| formula | space group | system | functional | result |
|---|---|---|---|---|
| α-Sm2S3 | Pnma | at 300 K | r2SCAN | lattice contribution to the thermal conductivity along a within one grain of size 100 nm 1.7 W/mK; intragranular κ_lat along the b axis (grain size 100 nm) 2.9 W/mK; phonon thermal conductivity in the c direction inside one 100 nm grain 1.3 W/mK |
| BiInO3 | R3c, No. 161 | p-type conduction | r2SCAN + spin-orbit coupling | thermopower S with 1e+18 carriers/cm³ at room temperature 779 μV K⁻¹; thermopower S with 1e+19 carriers/cm³ at room temperature 580 μV K⁻¹; thermopower S with 1e+20 carriers/cm³ at room temperature 382 μV K⁻¹; thermopower S with 1e+21 carriers/cm³ at room temperature 187 μV K⁻¹ |